First-principles data

According to RPBE on rescaled r2SCAN geometries, an isolated 2.83 nm thick (001) slab of Al$_3$Os$_2$ (I4/mmm) (20 atomic planes, Al termination top and bottom, bulk-truncated d$_{12}$(Al–Os) = 1.26 Å, 300 K, I ∥ [010]) (remark: not checked against measurements) has a G$_{ball}$/W (ΔE$_F$ = -0.2 eV) of 27.3 G₀/nm, a G$_{ball}$/W (ΔE$_F$ = -0.1 eV) of 22.3 G₀/nm, a G$_{ball}$/W (ΔE$_F$ = +0.1 eV) of 17.1 G₀/nm and a G$_{ball}$/W (ΔE$_F$ = +0.2 eV) of 15.2 G₀/nm.
According to RPBE on rescaled r2SCAN geometries, an isolated 1.67 nm thick (100) slab of PtAl$_2$ (platinum dialuminide) (Fm$\bar{3}$m) (11 atomic layers, Al-terminated on both sides, T = 300 K, transport along [011]) (remark: not checked against measurements) has a width-normalized ballistic conductance of 16.0 G₀/nm, a ballistic electrical conductance divided by cross-section area of 0.734 ×10¹⁵ S/m², a ballistic G/A as a fraction of the bulk value of 0.849 and a conductivity relative to bulk at the same constant relaxation time of 0.786.
At the RPBE on rescaled r2SCAN geometries level, an isolated 0.42 nm thick (110) slab of AuAl$_2$ (purple plague) (Fm$\bar{3}$m) (2-atomic-layer film with current flowing along [001] at 300 K) (remark: not checked against measurements) shows a width-normalized ballistic conductance of 3.76 G₀/nm, a ballistic electrical conductance divided by cross-section area of 0.676 ×10¹⁵ S/m², a ballistic G/A as a fraction of the bulk value of 0.931 and a conductivity relative to bulk at the same constant relaxation time of 0.775.
According to PBEsol on rescaled r2SCAN geometries, an isolated 1.13 nm thick (101) slab of W$_2$N (ditungsten nitride) (I4$_1$/amd) (18 layers of atoms, both sides ending in W and cut 0.94 Å out from the next N/W plane, temperature 300 K, conduction along [1$\bar{1}$$\bar{1}$]) (remark: not checked against measurements; functionals differ widely on its moments) has a G$_{ball}$/W (ΔE$_F$ = -0.2 eV) of 5.87 G₀/nm, a G$_{ball}$/W (ΔE$_F$ = -0.1 eV) of 5.82 G₀/nm, a G$_{ball}$/W (ΔE$_F$ = +0.1 eV) of 6.16 G₀/nm and a G$_{ball}$/W (ΔE$_F$ = +0.2 eV) of 5.40 G₀/nm.
At the PBEsol + non-self-consistent spin-orbit coupling on rescaled r2SCAN geometries level, an isolated 5 nm thick (111) slab of Au (gold) (Fm$\bar{3}$m) (21-atomic-layer film with current flowing along [1$\bar{2}$1] at 300 K) (remark: not checked against measurements) shows a width-normalized ballistic conductance of 53.8 G₀/nm, a ballistic electrical conductance divided by cross-section area of 0.842 ×10¹⁵ S/m², a ballistic G/A as a fraction of the bulk value of 0.953 and a conductivity relative to bulk at the same constant relaxation time of 0.937.
At the RPBE on rescaled r2SCAN geometries level, an isolated 2.96 nm thick (110) slab of Rh (rhodium metal) (Fm$\bar{3}$m) (22-atomic-layer film with current flowing along [1$\bar{1}$0] at 300 K) (remark: not checked against measurements; functionals differ widely on its moments) shows a width-normalized ballistic conductance of 65.8 G₀/nm, a ballistic electrical conductance divided by cross-section area of 1.70 ×10¹⁵ S/m², a ballistic G/A as a fraction of the bulk value of 0.752 and a conductivity relative to bulk at the same constant relaxation time of 0.605.
According to RPBE on rescaled r2SCAN geometries, an isolated 1.17 nm thick (01$\bar{1}$1) slab of Ta$_2$N (ditantalum nitride) (P$\bar{3}$m1) (15 atomic planes, Ta termination top and bottom, bulk-truncated d$_{12}$(Ta–N) = 0.18 Å, 300 K, I ∥ [2$\bar{1}$$\bar{1}$0]) (remark: not checked against measurements) has a G$_{ball}$/W (ΔE$_F$ = -0.2 eV) of 6.80 G₀/nm, a G$_{ball}$/W (ΔE$_F$ = -0.1 eV) of 8.08 G₀/nm, a G$_{ball}$/W (ΔE$_F$ = +0.1 eV) of 9.64 G₀/nm and a G$_{ball}$/W (ΔE$_F$ = +0.2 eV) of 10.5 G₀/nm.
At the PBEsol + non-self-consistent spin-orbit coupling on rescaled r2SCAN geometries level, an isolated 1.82 nm thick (111) slab of Nb (niobium) (Im$\bar{3}$m) (19-atomic-layer film with current flowing along [10$\bar{1}$] at 300 K) (remark: not checked against measurements; functionals differ widely on its moments) shows a width-normalized ballistic conductance of 14.7 G₀/nm, a ballistic electrical conductance divided by cross-section area of 0.631 ×10¹⁵ S/m², a ballistic G/A as a fraction of the bulk value of 0.330 and a conductivity relative to bulk at the same constant relaxation time of 0.133.
At the RPBE on rescaled r2SCAN geometries level, an isolated 0.22 nm thick (100) slab of TaN (tantalum nitride) (Fm$\bar{3}$m) (1 atom thick, at 300 K, current in the [011] direction) (remark: not checked against measurements) shows a G$_{ball}$/W (ΔE$_F$ = -0.2 eV) of 4.07 G₀/nm, a G$_{ball}$/W (ΔE$_F$ = -0.1 eV) of 4.25 G₀/nm, a G$_{ball}$/W (ΔE$_F$ = +0.1 eV) of 4.87 G₀/nm and a G$_{ball}$/W (ΔE$_F$ = +0.2 eV) of 5.15 G₀/nm.
According to GGA-PBEsol, an isolated 3 nm thick (111) slab of Ni (nickel) (Fm$\bar{3}$m) (15-atomic-layer film with current flowing along [10$\bar{1}$] at 300 K) (remark: not checked against measurements) has a G$_{ball}$/W (ΔE$_F$ = -0.2 eV) of 61.5 G₀/nm, a G$_{ball}$/W (ΔE$_F$ = -0.1 eV) of 61.5 G₀/nm, a G$_{ball}$/W (ΔE$_F$ = +0.1 eV) of 64.5 G₀/nm and a G$_{ball}$/W (ΔE$_F$ = +0.2 eV) of 57.8 G₀/nm.
At the r2SCAN on rescaled PBEsol geometries level, an isolated 1.1 nm thick (110) slab of Co (cobalt) (Fm$\bar{3}$m) (9-atomic-layer film with current flowing along [1$\bar{1}$0] at 300 K) (remark: not checked against measurements; a lower magnetic state may have been missed) shows a width-normalized ballistic conductance of 18.5 G₀/nm, a ballistic electrical conductance divided by cross-section area of 1.28 ×10¹⁵ S/m², a ballistic G/A as a fraction of the bulk value of 0.987, a conductivity relative to bulk at the same constant relaxation time of 0.936 and a ratio of majority-spin to total ballistic conductance of 48 %.
At the PBEsol on rescaled r2SCAN geometries level, an isolated 2.48 nm thick (010) slab of ZrSi$_2$ (zirconium disilicide) (Cmcm) (16 atomic planes, Si termination top and bottom, bulk-truncated d$_{12}$(Si–Zr) = 2.14 Å, 300 K, I ∥ [001]) (remark: not checked against measurements) shows a G$_{ball}$/W (ΔE$_F$ = -0.2 eV) of 15.6 G₀/nm, a G$_{ball}$/W (ΔE$_F$ = -0.1 eV) of 15.4 G₀/nm, a G$_{ball}$/W (ΔE$_F$ = +0.1 eV) of 12.9 G₀/nm and a G$_{ball}$/W (ΔE$_F$ = +0.2 eV) of 12.3 G₀/nm.
According to PBEsol on rescaled r2SCAN geometries, an isolated 3.11 nm thick (110) slab of CuAl$_2$ (copper dialuminide) (I4/mcm) (atomic layers: 29, termination: Al on both faces, as-cut spacing to next Al layer: 1.35 Å, adsorbate: ordered N on top face, coverage: 4.9 atoms/nm², temperature: 300 K, transport direction: [001]) (remark: not checked against measurements) has a width-normalized ballistic conductance of 25.5 G₀/nm, a ballistic electrical conductance divided by cross-section area of 0.635 ×10¹⁵ S/m², a ballistic G/A as a fraction of the bulk value of 0.556, a conductivity relative to bulk at the same constant relaxation time of 0.387 and a ballistic conductance normalized to the clean-film value in the same crystallographic direction of 0.702.
According to PBEsol + non-self-consistent spin-orbit coupling on rescaled r2SCAN geometries, a free-standing 1.88 nm thick (101) film of Al3Hf (I4/mmm) (D022 structure, 21 atomic layers, both faces Al-terminated and cut 0.90 Å above the next Al layer, 300 K, current along [1-1-1]) (remark: not checked against measurements; partly reconstructed from the ideal cut) has a G$_{ball}$/W (ΔE$_F$ = -0.2 eV) of 10.6 G₀/nm, a G$_{ball}$/W (ΔE$_F$ = -0.1 eV) of 9.98 G₀/nm, a G$_{ball}$/W (ΔE$_F$ = +0.1 eV) of 8.13 G₀/nm and a G$_{ball}$/W (ΔE$_F$ = +0.2 eV) of 7.44 G₀/nm.
At the PBEsol on rescaled r2SCAN geometries level, a free-standing 1.09 nm thick (112) film of NbP (I41md) (10 atomic layers, unlike faces with the top one Nb-terminated, with 3.4 O atoms/nm² adsorbed in an ordered layer on the top face, 300 K, current along [11-1]) (remark: not checked against measurements) shows a width-normalized ballistic conductance of 2.29 G₀/nm, a ballistic electrical conductance divided by cross-section area of 0.164 ×10¹⁵ S/m², a ballistic G/A as a fraction of the bulk value of 4.25 and a conductivity relative to bulk at the same constant relaxation time of 2.28.
At the r²SCAN level, a free-standing 1.1 nm thick (100) film of CoSi (P213) (20 atomic layers, both faces Co/Si-terminated and cut 0.87 Å above the next Co/Si layer, with 5.2 N atoms/nm² adsorbed in an ordered layer on the top face, 300 K, current along the more conductive in-plane <100> axis) (remark: not checked against measurements; magnetic here, unlike the bulk, perhaps spuriously; functionals differ widely on its moments; the adsorbed layer is unstable against desorbing as molecules) shows a width-normalized ballistic conductance of 2.94 G₀/nm, a ballistic electrical conductance divided by cross-section area of 0.208 ×10¹⁵ S/m², a ballistic G/A as a fraction of the bulk value of 3.17, a conductivity relative to bulk at the same constant relaxation time of 3.36, a ratio of majority-spin to total ballistic conductance of 58 % and a ballistic conductance normalized to the clean-film value in the same crystallographic direction of 0.820.
At the RPBE on rescaled r2SCAN geometries level, a free-standing 0.83 nm thick (101) film of IrSi (Pnma) (12 atomic layers, both faces Ir-terminated and cut 0.21 Å above the next Si layer, 300 K, current along [10-1]) (remark: not checked against measurements; functionals differ widely on its moments) shows a width-normalized ballistic conductance of 3.79 G₀/nm, a ballistic electrical conductance divided by cross-section area of 0.350 ×10¹⁵ S/m², a ballistic G/A as a fraction of the bulk value of 1.31 and a conductivity relative to bulk at the same constant relaxation time of 1.58.
According to PBEsol on rescaled r2SCAN geometries, a free-standing 1.11 nm thick (001) film of NiSi (Pnma) (16 atomic layers, both faces Si-terminated and cut 0.59 Å above the next Ni layer, with 5.9 N atoms/nm² adsorbed in an ordered layer on the top face, 300 K, current along [100]) (remark: not checked against measurements) has a G$_{ball}$/W (ΔE$_F$ = -0.2 eV) of 5.68 G₀/nm, a G$_{ball}$/W (ΔE$_F$ = -0.1 eV) of 5.99 G₀/nm, a G$_{ball}$/W (ΔE$_F$ = +0.1 eV) of 6.48 G₀/nm and a G$_{ball}$/W (ΔE$_F$ = +0.2 eV) of 7.13 G₀/nm.
At the PBEsol on rescaled r2SCAN geometries level, an isolated 1.06 nm thick (100) slab of TiN (titanium nitride) (Fm$\bar{3}$m) (5 atomic layers thick, top surface covered by an ordered chlorine overlayer at 5.6 atoms nm⁻², T = 300 K, current ∥ [001]) (remark: not checked against measurements) shows a G$_{ball}$/W (ΔE$_F$ = -0.2 eV) of 12.2 G₀/nm, a G$_{ball}$/W (ΔE$_F$ = -0.1 eV) of 12.6 G₀/nm, a G$_{ball}$/W (ΔE$_F$ = +0.1 eV) of 14.4 G₀/nm and a G$_{ball}$/W (ΔE$_F$ = +0.2 eV) of 14.8 G₀/nm.
At the RPBE on rescaled r2SCAN geometries level, an isolated 0.43 nm thick (10$\bar{1}$1) slab of TaSi$_2$ (tantalum disilicide) (P6$_2$22) (11 atomic planes thick, silicon outermost on each side, initially 0.67 Å from the silicon plane beneath, conduction along [11$\bar{2}$$\bar{3}$] at 300 K) (remark: not checked against measurements; functionals differ widely on its moments) shows a G$_{ball}$/W (ΔE$_F$ = -0.2 eV) of 1.89 G₀/nm, a G$_{ball}$/W (ΔE$_F$ = -0.1 eV) of 1.91 G₀/nm, a G$_{ball}$/W (ΔE$_F$ = +0.1 eV) of 1.63 G₀/nm and a G$_{ball}$/W (ΔE$_F$ = +0.2 eV) of 1.12 G₀/nm.
At the PBEsol + non-self-consistent spin-orbit coupling on rescaled r2SCAN geometries level, a free-standing 3.02 nm thick (0001) film of MoP (P-6m2) (19 atomic layers, both faces Mo-terminated, with 5.5 H atoms/nm² adsorbed in an ordered layer on the top face, 300 K, current along [11-20]) (remark: not checked against measurements) shows a G$_{ball}$/W (ΔE$_F$ = -0.2 eV) of 20.5 G₀/nm, a G$_{ball}$/W (ΔE$_F$ = -0.1 eV) of 21.1 G₀/nm, a G$_{ball}$/W (ΔE$_F$ = +0.1 eV) of 20.0 G₀/nm and a G$_{ball}$/W (ΔE$_F$ = +0.2 eV) of 19.0 G₀/nm.
At the r²SCAN level, an isolated 2.93 nm thick (010) slab of TiSi$_2$ (titanium disilicide) (Cmcm) (21 atomic planes, Si termination top and bottom, bulk-truncated d$_{12}$(Si–Ti) = 1.99 Å, 300 K, I ∥ [001]) (remark: not checked against measurements) shows a width-normalized ballistic conductance of 16.6 G₀/nm, a ballistic electrical conductance divided by cross-section area of 0.439 ×10¹⁵ S/m², a ballistic G/A as a fraction of the bulk value of 1.17 and a conductivity relative to bulk at the same constant relaxation time of 1.07.
At the PBEsol on rescaled r2SCAN geometries level, a free-standing 2.34 nm thick (001) film of TaAs (I41md) (16 atomic layers, unlike faces with the top one Ta-terminated, 300 K, current along the less conductive in-plane <100> axis) (remark: not checked against measurements; a lower magnetic state may have been missed; the relaxation wasn't fully converged) shows a G$_{ball}$/W (ΔE$_F$ = -0.2 eV) of 10.9 G₀/nm, a G$_{ball}$/W (ΔE$_F$ = -0.1 eV) of 9.67 G₀/nm, a G$_{ball}$/W (ΔE$_F$ = +0.1 eV) of 6.02 G₀/nm and a G$_{ball}$/W (ΔE$_F$ = +0.2 eV) of 4.93 G₀/nm.
According to PBEsol + non-self-consistent spin-orbit coupling on rescaled r2SCAN geometries, an isolated 2.96 nm thick (111) slab of Ta (tantalum) (Im$\bar{3}$m) (31-atomic-layer film with current flowing along [10$\bar{1}$] at 300 K) (remark: not checked against measurements; functionals differ widely on its moments) has a G$_{ball}$/W (ΔE$_F$ = -0.2 eV) of 34.0 G₀/nm, a G$_{ball}$/W (ΔE$_F$ = -0.1 eV) of 30.4 G₀/nm, a G$_{ball}$/W (ΔE$_F$ = +0.1 eV) of 27.6 G₀/nm and a G$_{ball}$/W (ΔE$_F$ = +0.2 eV) of 26.8 G₀/nm.
At the r²SCAN level, an isolated 0.83 nm thick (110) slab of OsSi (osmium monosilicide) (Pm$\bar{3}$m) (4-atomic-layer film with current flowing along [001] at 300 K) (remark: not checked against measurements) shows a width-normalized ballistic conductance of 8.25 G₀/nm, a ballistic electrical conductance divided by cross-section area of 0.769 ×10¹⁵ S/m², a ballistic G/A as a fraction of the bulk value of 1.77 and a conductivity relative to bulk at the same constant relaxation time of 1.07.
According to PBEsol on rescaled r2SCAN geometries, a free-standing 0.36 nm thick (110) film of Al2Sc (Fd-3m) (3 atomic layers, both faces Al-terminated, 300 K, current along [1-10]) (remark: not checked against measurements) has a G$_{ball}$/W (ΔE$_F$ = -0.2 eV) of 5.27 G₀/nm, a G$_{ball}$/W (ΔE$_F$ = -0.1 eV) of 5.26 G₀/nm, a G$_{ball}$/W (ΔE$_F$ = +0.1 eV) of 3.61 G₀/nm and a G$_{ball}$/W (ΔE$_F$ = +0.2 eV) of 3.03 G₀/nm.
At the r²SCAN level, an isolated 1.65 nm thick (101) slab of Pt$_2$Si (diplatinum silicide) (I4/mmm) (15 atomic planes, Pt termination top and bottom, bulk-truncated d$_{12}$(Pt–Si) = 0.82 Å, 300 K, I ∥ [1$\bar{1}$$\bar{1}$]) (remark: not checked against measurements) shows a G$_{ball}$/W (ΔE$_F$ = -0.2 eV) of 10.8 G₀/nm, a G$_{ball}$/W (ΔE$_F$ = -0.1 eV) of 10.9 G₀/nm, a G$_{ball}$/W (ΔE$_F$ = +0.1 eV) of 10.8 G₀/nm and a G$_{ball}$/W (ΔE$_F$ = +0.2 eV) of 10.2 G₀/nm.
According to RPBE on rescaled r2SCAN geometries, an isolated 1.19 nm thick (111) slab of Ag (silver) (Fm$\bar{3}$m) (5 atomic layers thick, top surface covered by an ordered hydrogen overlayer at 6.9 atoms nm⁻², T = 300 K, current ∥ [10$\bar{1}$]) (remark: not checked against measurements) has a width-normalized ballistic conductance of 8.68 G₀/nm, a ballistic electrical conductance divided by cross-section area of 0.554 ×10¹⁵ S/m², a ballistic G/A as a fraction of the bulk value of 0.639, a conductivity relative to bulk at the same constant relaxation time of 0.462 and a ballistic conductance normalized to the clean-film value in the same crystallographic direction of 0.622.
According to r²SCAN, an isolated 0.71 nm thick (0001) slab of WC (tungsten carbide) (P$\bar{6}$m2) (5-atomic-layer slab, W termination on both surfaces, ordered H overlayer adsorbed on the upper one at a coverage of 6.8 atoms/nm², 300 K, current ∥ [11$\bar{2}$0]) (remark: not checked against measurements) has a G$_{ball}$/W (ΔE$_F$ = -0.2 eV) of 5.06 G₀/nm, a G$_{ball}$/W (ΔE$_F$ = -0.1 eV) of 5.70 G₀/nm, a G$_{ball}$/W (ΔE$_F$ = +0.1 eV) of 5.82 G₀/nm and a G$_{ball}$/W (ΔE$_F$ = +0.2 eV) of 5.53 G₀/nm.
At the r²SCAN level, an isolated 0.45 nm thick (001) slab of AlCu$_3$ (Pmmn) (4 atomic planes, both surfaces mixed Al-Cu, terminating cut 0.77 Å above the next Cu plane, b longer than a, at 300 K, conduction along [010]) (remark: not checked against measurements) shows a G$_{ball}$/W (ΔE$_F$ = -0.2 eV) of 7.56 G₀/nm, a G$_{ball}$/W (ΔE$_F$ = -0.1 eV) of 7.92 G₀/nm, a G$_{ball}$/W (ΔE$_F$ = +0.1 eV) of 8.42 G₀/nm and a G$_{ball}$/W (ΔE$_F$ = +0.2 eV) of 7.99 G₀/nm.
At the PBEsol on rescaled r2SCAN geometries level, an isolated 1.8 nm thick (10$\bar{1}$0) slab of Al$_3$Ni$_2$ (P$\bar{3}$m1) (16 atomic layers, Al-terminated on both sides, T = 300 K, transport along [1$\bar{2}$10]) (remark: not checked against measurements) shows a width-normalized ballistic conductance of 11.9 G₀/nm, a ballistic electrical conductance divided by cross-section area of 0.513 ×10¹⁵ S/m², a ballistic G/A as a fraction of the bulk value of 0.861 and a conductivity relative to bulk at the same constant relaxation time of 0.730.
At the PBEsol + non-self-consistent spin-orbit coupling on rescaled r2SCAN geometries level, a free-standing 0.45 nm thick (0001) film of Re (P63/mmc) (2 atomic layers, 300 K, current along [1-100]) (remark: not checked against measurements) shows a width-normalized ballistic conductance of 8.60 G₀/nm, a ballistic electrical conductance divided by cross-section area of 1.50 ×10¹⁵ S/m², a ballistic G/A as a fraction of the bulk value of 1.54 and a conductivity relative to bulk at the same constant relaxation time of 1.39.